{"compound": "SiO2/Si(110)", "system": "Si atom (bonded to 2 O at 1.62 to 1.63 Å and 1 Si at 2.34 Å; 0.0 Å from the defect's centre; 1.4 Å into the amorphous SiO2 from the interface) at a Si dangling bond (backed by two O and one Si) (charge 0; spin moment 1 μB; 1.4 Å into the amorphous SiO2 from the interface) in a stack", "method": "HSE06", "remark": "one small model of the interface", "ground-state IAO charge of Si [e]": 1.03}
{"compound": "wurtzite InN", "space_group": "P63mc", "system": "Ta interstitial (Ta_{i})", "method": "HSE06 + a hydrogenic model with r²SCAN's band mass", "remark": "an unsure finite-size correction; a lower state may be missing; spin-orbit coupling matters here, and is left out; less sure for a partly filled d or f shell; this method missed its lab check", "(3+/4+) defect level above the top of the valence band [eV]": 0.59, "(3+/4+) defect level below the bottom of the conduction band [eV]": 0.09, "(2+/3+) defect level above the top of the valence band [eV]": 0.63, "(2+/3+) defect level below the bottom of the conduction band [eV]": 0.05, "(+/2+) defect level above the top of the valence band [eV]": 0.66, "(+/2+) defect level below the bottom of the conduction band [eV]": 0.02}
{"compound": "the gas-phase reaction CuCp2 → CuCp + Cp", "method": "ωB97M-V//PBE0-D3(BJ) in PySCF", "remark": "not checked against measurements", "bond dissociation enthalpy at 298 K [kJ/mol]": 171.4}
{"compound": "an extra Ru atom in hydrogenated amorphous silicon carbonitride (SiCN:H) with 21% H", "system": "mean over cells' lowest sites", "method": "r²SCAN+rVV10 on r²SCAN geometries", "remark": "not checked against measurements; the glass is a bond-switching model; charge or spin leaves the guest in some cells; the guest binds to a flaw of the glass in some cells; inside a band", "(2+/3+) defect level above the top of the valence band [eV]": -0.37}